Computed values

Calculations on Tl2HSBr [P21/m] (+1% uniaxial strain along [100]) with PBEsol yield a strain energy of 0.102 meV/atom and a uniaxial tensile stress (negative in compression) of 0.145 GPa.
Calculations on tetragonal Ti-W-Pt compound Ti<sub>3</sub>WPt<sub>2</sub> [P4/mmm, No. 123] with MACE-MPA-0 (machine-learned potential) yield an elastic stiffness constant C<sub>44</sub> of 67.35 GPa, a Poisson's ratio (Hill) of 0.352, a longitudinal wave speed c<sub>L</sub> in a polycrystal of 4.706 km/s, a polycrystalline shear wave velocity of 2.248 km/s and an elastic Debye temperature θ<sub>D</sub> of 298.8 K.
Calculations on rhombohedral In<sub>2</sub>Al<sub>3</sub>P<sub>2</sub>Sb<sub>3</sub> [R3m, No. 160] (pressurized to 2 GPa) with r2SCAN yield a ΔV/V of -3.131 %.
Calculations on rhombohedral aluminum bismuth selenide Al<sub>2</sub>BiSe [R-3m, No. 166] with HSE06 (remark: doubtful) yield a Fermi-surface average of v<sub>F</sub> of 11.18 10⁵ m/s.
With SevenNet-l3i5 (machine-learned potential), we obtain for monoclinic lead mercury telluride Pb<sub>3</sub>HgTe<sub>4</sub> [Pm, No. 6] (remark: doubtful: it relaxed to a cell whose proportions differ from the given one's by over 8%) an enthalpy of formation of -0.25 eV/atom.
With SevenNet-0+D3(BJ) (machine-learned potential), we obtain for monoclinic Sr<sub>2</sub>CAs<sub>2</sub>ClBr [Cm, No. 8] (-1% strain applied along the [010] axis) (remark: doubtful: it relaxed to a cell whose proportions differ from the given one's by over 8%) a frequency of the lowest Γ-point optical mode (negative values denote imaginary frequencies) of 49.02 cm-1.
With r2SCAN, we obtain for tetragonal Mg<sub>4</sub>GeS<sub>5</sub> [I4, No. 79] a frequency of the lowest Γ-point optical mode (negative values denote imaginary frequencies) of 96.41 cm-1, an average high-frequency dielectric constant of 7.232 and a directionally averaged long-wavelength refractive index of 2.689.
With r2SCAN, we obtain for Ta2NbMoP4 [P3m1] a volume of 15.5 Å3/atom.
With PBEsol, we obtain for tetragonal cesium lithium iodide CsLiI<sub>2</sub> [P4/nmm, No. 129] (-3% strain applied along the [001] axis) a static dielectric constant κ of 8.0.
With r2SCAN, we obtain for trigonal tin lead silicide Sn<sub>2</sub>PbSi [P3m1, No. 156] a volume of 32.6 Å3/atom.
With r2SCAN, we obtain for MgZnS2 [Pmc21] a theoretical lowest direct band-gap energy E<sub>dir</sub> of 3.308 eV.
With MS0, we obtain for trigonal Cs<sub>3</sub>HF<sub>2</sub> [P-3m1, No. 164] a theoretical lowest direct band-gap energy E<sub>dir</sub> of 4.198 eV.
With PBEsol, we obtain for tetragonal Ti-Nb compound TiNb [I4/mmm, No. 139] a theoretical E<sub>g</sub> of 0.00 eV.
With r2SCAN, we obtain for CaCu2Zn2 [I4/mmm] a phonon-limited basal-plane resistivity at 300 K of 9.343 μΩ·cm, an e-ph resistivity at 300 K (I ∥ c) of 14.34 μΩ·cm, an electron-phonon coupling strength λ of 0.403 and an electronic mean free path at T = 300 K of 10.17 nm.
With PBEsol, we obtain for monoclinic Sr<sub>4</sub>AsSbBr<sub>2</sub> [P2/m, No. 10] a volume of 33.7 Å3/atom.
Calculations on NiPS [P3m1] with HSE06 yield a density of states N(E) averaged over approximately E<sub>F</sub> ± 0.2 eV of 0.271 states/eV per atom and a Fermi-surface average of v<sub>F</sub> of 8.235 10⁵ m/s.
Calculations on cubic europium iron hydride Eu<sub>2</sub>FeH<sub>6</sub> [Fm-3m, No. 225] (biaxially strained by -1% in the (001) plane) with r2SCAN (remark: without LO-TO splitting) yield a highest Γ-point phonon frequency of 1625 cm-1.
Calculations on orthorhombic InGa<sub>3</sub>PAs<sub>3</sub> [Pmm2, No. 25] with HISS yield a theoretical E<sub>g</sub> of 1.80 eV.
Calculations on cubic Ir-Rh compound Ir<sub>3</sub>Rh [Pm-3m, No. 221] with PBEsol+SOC yield a density of states N(E) averaged over approximately E<sub>F</sub> ± 0.2 eV of 1.026 states/eV per atom.
Calculations on hexagonal W-Pt compound WPt<sub>5</sub> [P-62m, No. 189] (pressurized to 1.5 GPa) with HSE06 yield a theoretical E<sub>g</sub> of 0.00 eV.
Calculations on tetragonal AlBN<sub>2</sub> [P-4m2, No. 115] (-3% strain applied along the [100] axis) with r2SCAN yield a strain energy of 13.66 meV/atom and a uniaxial tensile stress (negative in compression) of -18.23 GPa.
With LDA, we obtain for Ti3ZnN [P63/mmc] a volume of 13.0 Å3/atom.
Calculations on BaMgAlSn2 [I-4m2] with SevenNet-0 (machine-learned potential) yield a frequency of the lowest Γ-point optical mode (negative values denote imaginary frequencies) of 38.73 cm-1.
With AM05, we obtain for Na3Ba3P2Sb [P-62m] an enthalpy of formation of -0.78 eV/atom.